First-principles data

We ran r2SCAN on the diamond(001)/Pd$_{2}$Ga interface and found that its interface energy is 4.56 J/m².
When the Co$_{3}$Mn/HfO$_{2}$ interface is calculated with r²SCAN with HSE06 band edges (remark: a learned potential made the glass; doubtful), the hole barrier is 3.597 eV.
When a film of cubic VH$_{2}$(110) on X$_{1}$-La$_{2}$SiO$_{5}$(010) is calculated with r²SCAN+rVV10 (remark: this method failed a lab check: work of separation), the work of separation is 1.40 J/m².
We ran r²SCAN+rVV10 with HSE06 band edges on W(110) in contact with HfO$_{2}$(100) (polar orthorhombic hafnia type) and found that its electron barrier is 1.87 eV.
When a film of cubic MgAg(111) on β-SiB$_{3}$(110) is calculated with r²SCAN+rVV10, the shortest distance across is 2.29 Å and the interface dipole is -0.56 eV.
We ran r²SCAN with HSE06 band edges on the 6H-SiC(0001)/LaRh$_{2}$ interface (remark: this method failed its lab check) and found that its electron barrier is 1.35 eV and its hole barrier is 1.56 eV.
When amorphous Sc1O0.91N0.39 on SiGe is calculated with dielectric-dependent PBE0 (remark: a learned potential made the glass; this method failed its lab check), the computed insulator gap is 3.968 eV.
When a film of monoclinic Cu$_{2}$GeS$_{3}$(010) on monoclinic Lu$_{2}$SiO$_{5}$(20-1) is calculated with r²SCAN+rVV10, the work of separation is 0.82 J/m², the shortest distance across is 1.78 Å and the interface dipole is 1.61 eV.
When P63/mmc Ti2AlC(0001) on Pnma MoO3(100) is calculated with r²SCAN+rVV10 with HSE06 band edges (remark: this method failed a lab check: a barrier's change between two metals on one substrate), the electron barrier is 0.19 eV and the hole barrier is 3.02 eV.
We ran r²SCAN+rVV10 on P213 CoSi(100) on Fd-3m Ge(100) and found that its shortest distance across is 2.27 Å and its interface dipole is 0.12 eV.
When the hexagonal ZnS(10-10) [4H polytype]/monoclinic InNbO$_{4}$(11-1) heterojunction is calculated with r²SCAN+rVV10 with HSE06 band edges, the valence offset (film less substrate) is 1.99 eV and the conduction offset (film less substrate) is 0.56 eV.
We ran r2SCAN on Sc3Si5 on Si(001), with segregated C and found that its interface energy is 0.95 J/m².
When a film of rhombohedral RbTmO$_{2}$(0001) on hexagonal SrAgP(10-12) is calculated with r²SCAN+rVV10, the work of separation is 0.24 J/m², the shortest distance across is 3.57 Å and the interface dipole is -1.49 eV.
When interstitial F at the SiO$_{2}$/Si(001) interface, model with a dimer (0.84 × 10¹⁴ atoms per square centimeter) is calculated with r2SCAN (remark: an idealized interface; this method failed its lab check), the segregation energy (from the interior of Si) is -1.71 eV and the potential step from the dopant (rise of SiO2's bands against Si's) is -0.05 eV.
When AlAs/GaSb$_{0.3125}$As$_{0.6875}$ on GaAs(001) is calculated with HSE06 with spin–orbit coupling, the electron barrier from the first layer into the second is 0.004 eV, the hole barrier from the first layer into the second is -1.067 eV, the computed first layer's gap is 1.971 eV and the computed second layer's gap is 0.909 eV.
We ran r²SCAN+rVV10 on Pnma Co2Si(001) on P3121 Te(10-10) (remark: this method failed a lab check: work of separation) and found that its work of separation is 2.17 J/m².